Computed values

- rutile (O₂Ti), hydrogen in an interstitial position next to hydrogen in an interstitial position, charge 0, spin 1, about C1 symmetry, nucleus: Ti with 6 O at 1.98 to 2.04 Å, with the most spin: PBEsol on HSE06 geometries (remark: hardly checked against measurements for such a metal; much of the isotropic part may be the PAW potential's error; the orbital term is left out, and may be large) isotropic ⁴⁷Ti hyperfine coupling a 6.39 MHz
- isolated system of one neutral strontium atom and one neutral palladium atom, lowest electronic state found, unrestricted calculation: scalar-relativistic r2SCAN expectation value of S² (1.3 Å apart) 0.00, expectation value of S² (1.4 Å apart) 0.00, expectation value of S² (1.5 Å apart) 0.00, expectation value of S² (1.6 Å apart) 0.00, expectation value of S² (1.8 Å apart) 0.00, expectation value of S² (2 Å apart) 0.00
- H atom transfer from adsorbed CH₃N(CH₃)CHCH(CH₃)O to the Si-terminated NiSi₂(111) surface, leaving CH₃N(CH₂)CHCH(CH₃)O*: optB88-vdW//rev-vdW-DF2 (remark: the same calculation in rev-vdW-DF2 missed its lab check; no saddle was found on the path) energy of the proposed path's top above the adsorbed reactant 0.83 eV
- adsorbate-free Cu (111) facet, C atom (in C2H5Zn; bonded to 3 H and C) of reacted ZnEt2 (split into C2H5Zn (on Cu) and C2H5 (on Cu)), 0.67 nm⁻² coverage: PBEsol ΔSCF on r2SCAN+rVV10 geometries (remark: not checked against measurements; other products may be lower) core-level C 1s binding-energy shift (relative to C bonded to 3 H and C in gaseous ZnEt2, after adding the adsorbate-free surface's work function) -1.17 eV
- W_Mo–H_ad complex in free-standing monolayer 2H-MoSe₂: r2SCAN+rVV10 + spin-orbit coupling (remark: the same atoms are lower as another defect; such values missed their lab check) transition level above valence band (+1/0) 0.61 eV, transition level below conduction band (+1/0) 0.85 eV, transition level relative to the vacuum level (+1/0) -4.87 eV, transition level above valence band (0/-1) 1.43 eV, transition level below conduction band (0/-1) 0.03 eV, transition level relative to the vacuum level (0/-1) -4.05 eV
- Ta3B2 (P4/mbm): PBEsol (remark: not checked against measurements) Fermi surface area summed over both spins 21.1 Å⁻², mean Fermi velocity 6.79 ×10⁵ m/s, density of states at the Fermi level 0.256 states/(eV atom)
- wet-etch step in which H₃PO₄ in water breaks the Ge-Si bond of the SiGe cluster model GeH₂(SiH₃)-SiH₃, with 3 extra water molecules treated explicitly, 1 mol L⁻¹ etchant, direct pathway involving no adduct: ωB97M-V/C-PCM//B3LYP-D4 (remark: this method missed its lab check; the change with temperature is unreliable; ωB97M-V's barriers for Ge and SiGe are far above those from measured etch rates) log10 of the Eyring rate per bond in s⁻¹ (80 °C, 1 mol/L of etchant) -17.4, log10 of the Eyring rate per bond in s⁻¹ (160 °C, 1 mol/L of etchant) -13.6
- bare (110) face of molybdenum, reaction MoO2Cl2 → MoO2Cl* + Cl* at a full inhibitor layer of bis(dimethylamino)dimethylsilane (bound by SiMe2(NMe2)2 → SiC6H17N2* + ½ H2; 2.0 per nm²), A = 1.54 nm², P = 10 Pa: transition-state theory on optB88-vdW//r2SCAN+rVV10 (remark: not checked against measurements; from a constrained structure, not a true saddle; the adsorbed precursor is ionized, so this holds only at about one per cell; the inhibitors move aside, over an unknown barrier; the top may be a constrained point on the way into the layer; with estimated vibrations) log10 of the net rate per site in s⁻¹, ignoring competing reactions (250 °C) 4.2, log10 of the net rate per site in s⁻¹, ignoring competing reactions (400 °C) 4.2, log10 of the net rate per site in s⁻¹, ignoring competing reactions (550 °C) 4.1
- decomposition of adsorbed Al(CH₃CH(CH₃)O)I2 to adsorbed AlI₂ and CH₃CH(CH₃)O on aluminum-terminated Al₃Ti(110): harmonic transition-state theory on optB88-vdW//rev-vdW-DF2 (remark: the same calculation in rev-vdW-DF2 missed its lab check on barriers) log10 of the forward rate constant in s⁻¹ (200 °C) 4.3, log10 of the forward rate constant in s⁻¹ (300 °C) 5.8, log10 of the forward rate constant in s⁻¹ (400 °C) 6.8, log10 of the backward rate constant in s⁻¹ (300 °C, per site at unit coverages) 9.3, log10 of the reaction probability per collision from the gas (300 °C) 0.0
- aqueous species Cu(C₂O₄)(OH)²⁻, linear, singlet, ligand bound by 1 carboxyl O; ligand, in any protonation state: oxalate: ωB97M-V/SMD//B3LYP-D4 with no outer waters Wiberg bond order from Cu to the ligand's carboxyl O 0.24, Wiberg bond order from Cu to hydroxide 0.30
- dissociation of adsorbed CH₃CH₂C into adsorbed CH₃CHC and an adsorbed H atom on Si-terminated IrSi(011) (axes b < a < c): r2SCAN+rVV10//rev-vdW-DF2 (remark: the same calculation in rev-vdW-DF2 missed its lab check) activation barrier from the adsorbed reactant 0.89 eV
- O-doped GaAs (F-43m, 6.25% of As sites substituted, 1.4×10²¹ cm⁻³), periodically repeated neutral dopants, lattice constants fixed at the undoped r2SCAN values, no SOC: HSE06 on r2SCAN geometries (remark: not checked against measurements; its carriers are neither clearly free nor bound; the conduction band edge is ill-defined) shift on doping of the lowest level into which the conduction band edge splits -1.274 eV, spectral weight of the lowest level into which the conduction band edge splits 55 %, shift on doping of the second-lowest level into which the conduction band edge splits 0.815 eV, spectral weight of the second-lowest level into which the conduction band edge splits 26 %, shift on doping of the third-lowest level into which the conduction band edge splits 1.349 eV, spectral weight of the third-lowest level into which the conduction band edge splits 14 %
- SiCl₃N(CH₃)₂ on the silicon-terminated (021) surface of C49-phase TiSi₂ (lattice parameters a < c < b): rev-vdW-DF2 (remark: this method missed its lab check) adsorption energy (negative if bound) -0.68 eV, formation energy (against CH4(g), NH3(g), SiH4(g), HCl(g) and H2(g)) -1.77 eV
- bare W(110), reaction C4H9* + H2 → C4H10 + H* at a full inhibitor layer of butanethiol (bound by BuSH → C4H9* + S* + ½ H2; 2.7 per nm²), 1.48 nm² cell, gas at 10 Pa: transition-state theory on rev-vdW-DF2//r2SCAN+rVV10 (remark: r2SCAN+rVV10 missed its lab check on layers' densities and losses) Arrhenius activation energy of desorption of the gaseous product (250 °C) 0.39 eV, log10 of the rate constant of desorption of the gaseous product in s⁻¹ (250 °C) 11.8
- a free-standing (111) film of 5 cation layers cut from polar orthorhombic (Pca21) HfO2, polar axis c, 1×2 cell, with 1 × (O²⁻ added on the positive face and O²⁻ taken off on the negative face) per 90 Å² cell: r2SCAN+rVV10 (remark: not checked against measurements) spacing between cation layers 1 and 2 (counted from the polarization's positive face) 2.959 Å, spacing between cation layers 2 and 3 (counted from the polarization's positive face) 2.932 Å, spacing between cation layers 3 and 4 (counted from the polarization's positive face) 2.941 Å, spacing between cation layers 4 and 5 (counted from the polarization's positive face) 2.937 Å
- gaseous AlH(iBu)⁻, singlet, anion of: hydrido(isobutyl)aluminium: ωB97X-D3(BJ) Al-H distance (center to ligand) 1.698 Å, Al-C distance (center to ligand) 2.053 Å, C-Al-H angle 95 degrees